crystal	space group	case	functional	remark	result
diamond cubic Si	Fd-3m	Re_Si center, ground-state structure at each charge state q	HSE	-	algebraically smallest eigenvalue of P_ij, the elastic dipole tensor, in the 0 charge state (positive if the crystal expands) 0.7 eV; second-largest principal component of the elastic dipole tensor for charge state 0 (positive if the defect expands the lattice) 0.7 eV; largest eigenvalue of the defect force-dipole tensor at charge 0 (positive when the defect expands the lattice) 2.2 eV
alpha-MoSi₂	-	In_Mo center	RPBE	not checked against measurements	lowest eigenvalue of the elastic dipole tensor (positive for lattice expansion) 10.4 eV; middle principal value of the elastic dipole tensor P_ij (positive = expands the crystal) 17.4 eV; P_1 (elastic dipole principal values ordered P_1 ≥ P_2 ≥ P_3, positive for dilatation of the crystal) 17.4 eV
baddeleyite-type HfO2	-	technetium at the hafnium position, lowest-energy configuration for each charge state	DD-r²SCAN	the supercell may bias an open shell's anisotropy; not checked against measurements	lowest principal value of the defect elastic dipole, q = +1, Fermi energy at the valence-band maximum (expansion positive) -10.9 eV; second-largest principal value of the elastic dipole tensor P_ij at q = +1 with the Fermi level at the valence band edge (positive sign for expansion) -8.1 eV; highest elastic dipole principal value for the defect with charge +1, Fermi level at the top of the valence band (expansion positive) -5.9 eV
β-Ga₂O₃	C2/m	Si_Ga-Va_Ga pair, ground-state structure at each charge state q	DD-r²SCAN	not checked against measurements	lowest principal value of the defect elastic dipole, q = -2, Fermi energy at the valence-band maximum (expansion positive) -21.6 eV; second-largest principal value of the elastic dipole tensor P_ij at q = -2 with the Fermi level at the valence band edge (positive sign for expansion) -1.9 eV; highest elastic dipole principal value for the defect with charge -2, Fermi level at the top of the valence band (expansion positive) 2.4 eV
wurtzite AlN	P6₃mc	Hf_Al-Va_Al pair, ground-state structure at each charge state q	r²SCAN	not checked against measurements	algebraically smallest eigenvalue of P_ij, the elastic dipole tensor, in the 0 charge state (positive if the crystal expands) 3.2 eV; second-largest principal component of the elastic dipole tensor for charge state 0 (positive if the defect expands the lattice) 18.0 eV; largest eigenvalue of the defect force-dipole tensor at charge 0 (positive when the defect expands the lattice) 18.2 eV
hexagonal La₂O₃	-	Va_La-Va_O pair, ground-state structure at each charge state q	HSE	not checked against measurements	lowest principal value of the defect elastic dipole, q = -1, Fermi energy at the valence-band maximum (expansion positive) 6.4 eV; second-largest principal value of the elastic dipole tensor P_ij at q = -1 with the Fermi level at the valence band edge (positive sign for expansion) 6.8 eV; highest elastic dipole principal value for the defect with charge -1, Fermi level at the top of the valence band (expansion positive) 8.3 eV
β-Si₃N₄	P6₃/m	Oᵢ center, in the most stable geometry along its diffusion pathway	HSE	a rival form or path lies close; not checked against measurements	lowest principal value of the defect elastic dipole, q = -2, Fermi energy at the valence-band maximum (expansion positive) -1.4 eV; second-largest principal value of the elastic dipole tensor P_ij at q = -2 with the Fermi level at the valence band edge (positive sign for expansion) 3.2 eV; highest elastic dipole principal value for the defect with charge -2, Fermi level at the top of the valence band (expansion positive) 16.0 eV
Si₂N₂O	Cmc2₁	Znᵢ center, in the most stable geometry along its diffusion pathway	HSE	not checked against measurements	algebraically smallest eigenvalue of P_ij, the elastic dipole tensor, in the 0 charge state (positive if the crystal expands) 8.6 eV; second-largest principal component of the elastic dipole tensor for charge state 0 (positive if the defect expands the lattice) 9.9 eV; largest eigenvalue of the defect force-dipole tensor at charge 0 (positive when the defect expands the lattice) 12.1 eV
α-Al2O3	R-3c	Ca on Al's site, in its lowest form at each charge	HSE	not checked against measurements	lowest principal value of the defect elastic dipole, q = -1, Fermi energy at the valence-band maximum (expansion positive) 10.1 eV; second-largest principal value of the elastic dipole tensor P_ij at q = -1 with the Fermi level at the valence band edge (positive sign for expansion) 26.1 eV; highest elastic dipole principal value for the defect with charge -1, Fermi level at the top of the valence band (expansion positive) 26.1 eV
InGaZnO4	P2/m	interstitial F next to interstitial F, with its cations ordered, in its lowest form at each charge	HSE	not checked against measurements	lowest principal value of the defect elastic dipole, q = -2, Fermi energy at the valence-band maximum (expansion positive) 5.0 eV; second-largest principal value of the elastic dipole tensor P_ij at q = -2 with the Fermi level at the valence band edge (positive sign for expansion) 21.2 eV; highest elastic dipole principal value for the defect with charge -2, Fermi level at the top of the valence band (expansion positive) 29.9 eV
3C-SiC	F-43m	vacancy of C next to a vacancy of C, in its lowest form at each charge	HSE	not checked against measurements	lowest principal value of the defect elastic dipole, q = +1, Fermi energy at the valence-band maximum (expansion positive) -25.7 eV; second-largest principal value of the elastic dipole tensor P_ij at q = +1 with the Fermi level at the valence band edge (positive sign for expansion) -2.6 eV; highest elastic dipole principal value for the defect with charge +1, Fermi level at the top of the valence band (expansion positive) 14.4 eV
CuAu-I ordered In₀.₅Ga₀.₅As	-	Si_Ga-Hᵢ pair, ordered alloy, lowest-energy configuration for each charge state	DD-r²SCAN	not checked against measurements	algebraically smallest eigenvalue of P_ij, the elastic dipole tensor, in the 0 charge state (positive if the crystal expands) -1.1 eV; second-largest principal component of the elastic dipole tensor for charge state 0 (positive if the defect expands the lattice) -0.2 eV; largest eigenvalue of the defect force-dipole tensor at charge 0 (positive when the defect expands the lattice) 0.8 eV